{"formula": "BiSbS3", "sg": "Cm, monoclinic", "xc": "GLLB-SC", "calculated band gap [eV]": 1.83}